{"compound": "Zn39Zr5", "space_group": "C2/m, No. 12", "method": "DFT-r2SCAN", "volume [Å3/atom]": 15.0}
{"compound": "Ti7MoO40S8", "space_group": "P1, No. 1", "method": "DFT-r2SCAN", "volume [Å3/atom]": 13.2}
{"compound": "Tb3GaS2", "space_group": "Immm", "method": "DFT-HSE06", "volume [Å3/atom]": 22.8}
{"compound": "Ga36AsN35", "space_group": "P3m1, No. 156", "method": "r2SCANh", "volume [Å3/atom]": 11.5}
{"compound": "lithium nitrate", "space_group": "R-3c, No. 167", "method": "r2SCAN+rVV10", "volume [Å3/atom]": 9.2}
{"compound": "GaNaP", "space_group": "C2/m, No. 12", "method": "DFT-r2SCAN", "volume [Å3/atom]": 21.3}
{"compound": "Hf16Sc7PtN16", "space_group": "Fmmm, No. 69", "system": "no spin", "method": "DFT-r2SCAN", "volume [Å3/atom]": 14.0}
{"compound": "kesterite-type InZn2CuS4", "method": "DFT-r2SCAN", "volume [Å3/atom]": 20.3}
{"compound": "TcLi2Cl6", "space_group": "R-3, No. 148", "method": "r2SCAN+rVV10", "volume [Å3/atom]": 21.1}
{"compound": "In4Mg6Sr", "space_group": "P-6m2, No. 187", "method": "DFT-PBEsol", "volume [Å3/atom]": 24.9}
{"compound": "MnTi3", "space_group": "Immm, No. 71", "method": "DFT-r2SCAN", "volume [Å3/atom]": 15.2}
{"compound": "K3TeCl", "space_group": "P2_1/m, No. 11", "method": "r2SCAN+rVV10", "volume [Å3/atom]": 38.9}